Calculations on Ag3S2TaTe2 (space group C2) with DFT (r2SCAN) yield a heat of formation of -0.4 eV per atom.